DFT results

## monoclinic Ti4Ge2SnPb (P2/m)
r2SCAN results
density of states N(E) averaged over approximately EF ± 0.4 eV: 0.627 states/eV per atom

## (11-20)-oriented rhombohedral NiAg2Cu4 surface (R3m), slab thickness = 6.6 Å
WC results
magnetic moment per atom: 0.05 μB per atom

## tetragonal SrAg3Ga (I4mm)
HISS results
density of states N(E) averaged over approximately EF ± 0.2 eV: 0.383 states/eV per atom

## (100)-oriented tetragonal Pt4Cu5 surface (I4/mmm), slab thickness = 7.9 Å
PBEsol results
remark: doubtful
density of states N(E) averaged over approximately EF ± 0.2 eV: 0.786 states/eV per atom

## Al5P3AsSb (R3m), Ge substituting for P (site 2 of 3), 1 in 12
SOGGA results
remark: doubtful: the moment doesn't fit the electron count, so bands are partly filled on this k-mesh
total spin moment per cell: 0.556 μ_B
largest local spin magnetic moment μ_spin: 0.040 μ_B

## (110)-oriented cubic KBaSb surface (F-43m), slab thickness = 8.6 Å
MGGAC results
theoretical band gap: 1.45 eV

## tetragonal Co3NiAg2Al6 (I4mm)
r2SCAN results
Poisson's ratio from the Hill-averaged bulk and shear moduli: 0.271
vL (polycrystal): 6.133 km s⁻¹
polycrystalline transverse sound velocity: 3.438 km s⁻¹
Debye temperature from elastic constants: 483.3 K

## cubic YMnCo4 (F-43m)
PBEsol+DMFT results
largest screened d-shell local moment in the paramagnetic phase: 3.843 μ_B
largest instantaneous d-shell magnetic moment: 3.943 μ_B

## (100)-oriented tetragonal ZrNbGa surface (I4/mmm), slab thickness = 3.8 Å
SevenNet-0 (machine-learned potential) results
surface energy: 1.86 J m⁻²

## (001)-oriented monoclinic Na3ScF6 surface (P21/c), slab thickness = 8.1 Å
PBEsol results
ionization energy: 7.57 eV

## In7GaSe8 (Cm), sheet, 1 layer
r2SCAN+D3(BJ) results
remark: doubtful
electron affinity (EA): 4.15 eV

## trigonal InAuCuBi (P3m1)
MS-PBEl results
density of states N(E) averaged over approximately EF ± 0.2 eV: 0.330 states/eV per atom
mean Fermi speed: 10.44 10⁵ m/s